First-principles data

Formula, Symmetry, System, Functional, Remark, Result, measured
titanium rhodium zinc germanide TiRh4Zn2Ge, "P4/mmm, tetragonal", "Si_{Ge}, 1/4 substitution", HSE06, -, average DOS within approximately ±0.4 eV of the Fermi level 0.226 states/eV per atom, -
HfZrCu6, Pmm2, "Au substituting for Cu (site 3 of 4), 1 in 24", GGA-PBEsol, -, average DOS within approximately ±0.4 eV of the Fermi level 0.472 states/eV per atom, -
intermetallic Ba2Pt3PdGa4, "C222, orthorhombic", "neutral Pd_{Ga} (site 1 of 3), 30 atoms/cell", WC, -, average DOS within approximately ±0.4 eV of the Fermi level 0.503 states/eV per atom, -
intermetallic La4AgZn3, "P4/mmm, tetragonal", -, r²SCAN, -, average DOS within approximately ±0.4 eV of the Fermi level 0.923 states/eV per atom, -
Mg5Sc4, I4/mmm, "neutral Mg vacancy (next to 6 Mg and 6 Sc), 27-atom cell", r²SCAN, "doubtful: the average over energy may be far from the value at the Fermi level itself, and can even change the other way", average DOS within approximately ±0.4 eV of the Fermi level 0.949 states/eV per atom, -
tantalum tungsten molybdenum sulfide Ta2WMoS8, "P-6m2, hexagonal", -, r2SCAN+D3(BJ), -, average DOS within approximately ±0.4 eV of the Fermi level 0.326 states/eV per atom, -
intermetallic Mn2FeGa, "P4/mmm, tetragonal", "neutral Mn_{Fe}, 32 atoms/cell", GGA-PBEsol, -, average DOS within approximately ±0.4 eV of the Fermi level 0.951 states/eV per atom; electron spin polarization in an energy window around EF 18.94 %; M_tot per cell 43.82 μ_B; maximum atom-resolved spin moment 1.923 μ_B, -
Ga3Al4N3As4, "Imm2, orthorhombic", -, r2SCAN+SOC, -, average DOS within approximately ±0.4 eV of the Fermi level 0.096 states/eV per atom, -
Heusler Co2MnGa, -, -, WC, -, average DOS within approximately ±0.4 eV of the Fermi level 0.667 states/eV per atom; electron spin polarization in an energy window around EF 62.06 %; maximum atom-resolved spin moment 2.577 μ_B, "ordered moment 3 μB (L21, for Mn)"
SrAgZnSi2, I-4m2, "In substituting for Zn, 1 in 5", GGA-PBEsol, -, average DOS within approximately ±0.4 eV of the Fermi level 0.217 states/eV per atom, -
intermetallic Ta2RuCoNi4, "Cmmm, orthorhombic", -, r²SCAN, -, average DOS within approximately ±0.4 eV of the Fermi level 0.608 states/eV per atom; Hill shear modulus 124.5 GPa; VRH-averaged elastic modulus E 321.2 GPa; ΔH_mix relative to Ta2RuCo5 (Cmmm) and Ta2RuNi5 (Cmmm) -10.86 meV/atom; νH 0.291; isotropic aggregate VP 5.764 km/s, -
HfTiTe3, P21/m, -, SOGGA, -, average DOS within approximately ±0.4 eV of the Fermi level 0.663 states/eV per atom, -
intermetallic Sc4TiAl3, "P4/mmm, tetragonal", "neutral Vac_{Sc}, 32 atoms/cell", MS-B86bl, -, average DOS within approximately ±0.4 eV of the Fermi level 0.635 states/eV per atom; electron spin polarization in an energy window around EF 7.10 %; M_tot per cell 12.15 μ_B; maximum atom-resolved spin moment 1.609 μ_B, -
iron germanide Fe13Ge3, "Pm-3m, cubic", "Mo_{Ge}, 1/6 substitution", GGA-PBEsol, -, average DOS within approximately ±0.4 eV of the Fermi level 0.908 states/eV per atom; electron spin polarization in an energy window around EF 0.01 %; M_tot per cell 48.49 μ_B; maximum atom-resolved spin moment 2.550 μ_B, -
intermetallic Fe7Ni, "P4/mmm, tetragonal", -, GGA-PBEsol, -, average DOS within approximately ±0.4 eV of the Fermi level 1.032 states/eV per atom; electron spin polarization in an energy window around EF -7.41 %; maximum atom-resolved spin moment 2.447 μ_B; magnetocrystalline anisotropy energy (positive for an easy axis) -0.020 meV/atom; E_MCA/V (easy axis positive) -0.290 MJ/m³; orbital moment m_orb of the most strongly magnetic element 0.045 μ_B, -
intermetallic ZrCuAl2, "C2/m, monoclinic", "Nb_{Zr} (16-fold site), 1/9 substitution", HSE06, -, average DOS within approximately ±0.4 eV of the Fermi level 0.221 states/eV per atom, -